Task: estimate the r²SCAN+rVV10 result for RbLiZrSe3 [P21/m].
Answer: effective hole mass mh parallel to [101] 0.45 m_e, hole effective mass along the b axis 0.92 m_e and mh* at 4° from [10−1] 31 m_e